Computed values

GGA-PBEsol gives an ordered alloy with Mg on 1 of 8 Al sites in AlN in P63mc (wurtzite structure, neutral Al7MgN8 cell of symmetry P3m1) a mean lattice constant a (of the host's cell) of 3.144 Å and a mean lattice constant c (of the host's cell) of 5.037 Å.